Simulation summary

According to DFT-r2SCAN, a TiGe₂O₆(001) slab in C2 (5.8 Å thick film) (remark: doubtful: it includes the strain energy of another functional's geometry) has a surface formation energy of 1.6 J m⁻².
At the DFT-PBE level, the (10-10) surface of ZrVC2 in R-3m (5.4 Å film) (remark: doubtful: it includes the strain energy of another functional's geometry) shows a surface formation energy of 3.1 J m⁻².
At the DFT-PBEsol level, Mg₅HgSTe₂Se₃ in Cm shows an average distance between Te and its 4 nearest neighbours of 2.752 angstrom and an average distance between Se and its 4 nearest neighbours of 2.609 angstrom.
At the DFT-PBE level, a B20 ruthenium monosilicide(001) slab (7.1 Å thick film) shows a work function Φ of 4.7 eV.
According to DFT-PBE, a wurtzite mercuric sulfide(101̄0) slab (11.0 Å thick film) has a surface formation energy of 0.1 J m⁻².
At the RPBE level, Zr2Ta3 in R-3m (remark: doubtful: it includes the strain energy of another functional's geometry) shows a heat of formation of 0.2 eV/atom.
At the DFT-PBEsol level, Mg₂Zn₃CdO₆ in Cm (remark: doubtful) shows a ⟨ε_∞⟩ of 4.772 and a long-wavelength index of refraction (isotropic average) of 2.185.
At the DFT-PBE level, the (010) surface of HfVSi4 in Amm2 (5.4 Å film) shows a ⟨d_NN⟩ of 2.497 angstrom, a film thickness measured between the outermost atomic centers of 3.979 angstrom and a shortest interatomic distance d_min of 2.379 angstrom.
At the DFT-r2SCAN level, Hf2ZrSnO8 in Cm shows a modulus of rigidity (Hill average) of 46.84 GPa, a Young's modulus (Voigt–Reuss–Hill average) of 129.7 GPa, an energy relative to the composition-weighted average of HfZrO₄ and HfSnO₄ in their C2/m forms of 4.287 meV atom⁻¹, a Hill-averaged Poisson ratio of 0.384, a v_L (polycrystal) of 6.027 km s⁻¹ and a polycrystalline shear wave velocity of 2.615 km s⁻¹.
At the PBE+D3(BJ) level, the (110) surface plane of InP (indium(III) phosphide) (10.5 Å thick film) (remark: doubtful: it includes the strain energy of another functional's geometry) shows a surface formation energy of 0.8 J m⁻². When it is measured, the surface energy is 0.86 J/m² ((110) face, fracture surface energy).
At the DFT-PBEsol level, the (11-20) surface of Ga3P2As in P3m1 (3.9 Å film) shows a VBM depth below vacuum of 5.5 eV.
At the DFT-r2SCAN level, a neutral germanium monovacancy (V_Ge) (next to 4 Hf, 2 Si and 2 Ti) in HfTiSi₃Ge in Cm (simulation box of 24 atoms) shows a mean outward relaxation of the nearest neighbours around the defect of -0.099 angstrom and a displacement d_max of the most displaced host atom of 0.402 angstrom.
According to DFT-PBEsol, the (110) surface of ScAlN2 in P4/mmm (8.6 Å film) has a ⟨d_NN⟩ of 2.067 angstrom, a film thickness measured between the outermost atomic centers of 6.550 angstrom and a shortest interatomic distance d_min of 1.974 angstrom.
At the optB88-vdW level, Sr₂TiNbO₆ in Fm3̄m shows an electronic DOS in a window of about ±0.4 eV centered on the Fermi energy of 0.203 states/eV per atom.
At the HSE06@PBE level, a free-standing 2D crystal of WMoS₂Te₂ in Cm (1L nanosheet) shows a calculated minimum direct energy gap of 1.751 eV.
At the DFT-r2SCAN level, an ordered Sn₀.₅Ge₀.₅O₂(100) slab in P4̄2₁m (6.9 Å thick film) shows an E_vac − E_CBM of 6.0 eV.